Formula & Space group & Case & experiment & Theory & Remark & Result \\
\hline
Cu$_8$Mg$_3$Y & Cm, monoclinic & Ni$_{\mathrm{Cu}}$ (site 1 of 4), 1 out of 24 & - & r2SCAN & - & DOS within ~0.4 eV of E$_F$ 0.451 states/eV per atom \\
BaBr$_3$Rb & Pmmn, orthorhombic & (100) face, 9.8 Å slab & - & MACE-MPA-0 (machine-learned potential) & - & surface energy 0.2 J/m2 \\
germanium disulfide & Fdd2, orthorhombic & (100) face, 11.9 Å slab & bulk GeS2 (amorphous): optical gap = 3.2 eV (298 K, approximate) & HSE06 & doubtful: the cells may differ in a second way, such as a distortion that only some of them made, so their differences needn't come from the stated change & theoretical band gap 2.8 eV \\
RbLiMoO4 & P63 & - & - & TASK & doubtful & directional harmonic mean hole mass ⟨1/m$_h$*⟩⁻¹ 5.806 m_e \\
N$_5$Zr$_4$ & - & (100) film, thickness ~11 Å, P replacing the outermost N atoms & - & r2SCAN & - & work function Φ 4.2 eV \\
CNbRuZr & P$\bar{6}$m2, hexagonal & (11$\bar{2}$0) face, 7.8 Å slab & - & HSE06 & - & DOS within ~0.2 eV of E$_F$ 0.315 states/eV per atom \\
As3Se2 & R-3m & - & - & rMS-RPBEl & - & DOS within ~0.4 eV of E$_F$ 0.412 states/eV per atom \\
ordered In$_3$Se$_{0.75}$S$_{0.25}$ & R$\bar{3}$m, rhombohedral & - & - & PBEsol & - & bulk elastic modulus 41 GPa \\
CaLa$_4$Se$_5$ & I4/m, tetragonal & neutral Ca$_{\mathrm{i}}$, 30-atom supercell, referenced to the pure elements & - & r2SCAN & - & E$_f$ 4.0 eV \\
AlAs$_2$Ga$_4$Sb$_3$ & Cm, monoclinic & - & - & r2SCAN & - & a-axis lattice constant 7.292 Å; lattice constant b 21.03 Å; cell parameter along the c axis 4.217 Å \\
Ge$_4$PdPt$_2$ & R$\bar{3}$m, rhombohedral & - & - & PET-MAD-S 1.6 (machine-learned potential) & - & enthalpy of formation -0.4 eV per atom \\
ordered Sr$_{0.5}$Ca$_{1.5}$Ge & Pmc2$_1$, orthorhombic & (010) face, 9.0 Å slab & - & r2SCAN & - & theoretical minimum direct energy gap 0.312 eV \\
In2PAs & Pmc21 & - & - & r2SCAN & - & enthalpy of formation -0.4 eV per atom \\
GaO$_7$ScSi$_2$ & C2, monoclinic & - & - & PBEsol & - & enthalpy of formation -2.8 eV per atom \\
RhCo2Al4 & R-3m & neutral Al interstitial, 28-atom cell, from the pure elements & - & optB88-vdW & doubtful: it includes the strain energy of another functional's geometry & E$_f$ -0.2 eV \\
Sc$_8$Te & P$\bar{6}$2m, hexagonal & (10$\bar{1}$0) face, 21.7 Å slab & - & HSE03 & doubtful: it includes the strain energy of another functional's geometry & surface energy 1.4 J/m2 \\
NRhZr$_3$ & Cmcm, orthorhombic & (110) face, 12.5 Å slab & - & r2SCAN & - & mean distance to the closest neighbouring atom 2.312 Å; extent of the slab's atomic coordinates along the surface normal 11.52 Å; separation of the closest pair of atoms 2.073 Å \\
CrNb$_2$V & C2, monoclinic & - & - & rVV10 & - & theoretical band gap 0.0 eV \\
LiAgCl2 & I-42d & - & - & r²SCAN+D3(BJ) & - & theoretical widest band gap in the vicinity of the Fermi level 3.067 eV; theoretical energy separation between the highest filled and lowest empty states 3.067 eV \\
chalcopyrite zinc tin arsenide & - & Ta$_{\mathrm{Zn}}$, 1 out of 8 & - & r2SCAN & - & substitution energy E$_{sub}$ 2.2 eV \\
F$_4$Rb$_2$V & I4/mmm, tetragonal & neutral Vac$_{\mathrm{F}}$ (next to 1 V), 28-atom supercell, referenced to the pure elements & - & r2SCAN & - & E$_f$ 6.4 eV \\
IrMgRuSn & F$\bar{4}$3m, cubic & (110) face, 4.4 Å slab & - & PBEsol & - & work function Φ 3.8 eV \\
CaCl$_2$I$_2$Rb$_2$ & I4/mmm, tetragonal & (100) face, 5.3 Å slab & - & PBEsol & - & electron affinity 1.7 eV \\
Pt5GaAs & P4/mmm & Ge substituting for As, 1 in 4 & - & BEEF-vdW & - & DOS within ~0.4 eV of E$_F$ 0.282 states/eV per atom \\
CuSiF6 & P-1 & neutral F vacancy (site 1 of 3), 32-atom cell & - & r2SCAN & doubtful & average displacement of first-nearest-neighbor atoms away from the defect site 0.059 Å; displacement d$_{max}$ of the most displaced host atom 1.759 Å \\
MgTiZn & P4/nmm, tetragonal & Cu$_{\mathrm{Mg}}$, 1 out of 8 & - & HSE06 & - & DOS within ~0.4 eV of E$_F$ 0.461 states/eV per atom \\
CaP$_4$ & P2$_1$/c, monoclinic & (010) face, 12.9 Å slab & - & HISS & - & ionization energy 5.0 eV \\
YPt2Sn & - & (10-10) film, about 12 Å thick, with Au for the outermost Pt & - & PBEsol & - & work function Φ 3.8 eV \\
Mn$_4$Nb$_5$W & P4/mmm, tetragonal & (101) face, 9.0 Å slab & - & PBEsol & - & net magnetic moment μ 0.4 μ_B/atom \\
tetragonal perovskite PTO & - & As$_{\mathrm{Ti}}$, 1 out of 8 & - & r2SCAN & - & substitution energy E$_{sub}$ 7.4 eV \\
Cd$_2$S$_3$SeZn$_2$ & R3m, rhombohedral & (11$\bar{2}$0) face, 8.0 Å slab & - & HSE06 & - & mean distance to the closest neighbouring atom 2.384 Å; extent of the slab's atomic coordinates along the surface normal 6.626 Å; separation of the closest pair of atoms 2.272 Å \\
Pd3CuGa2 & P4/mmm & Au substituting for Cu, 1 in 4 & - & HSE06 & - & substitution energy E$_{sub}$ 0.3 eV \\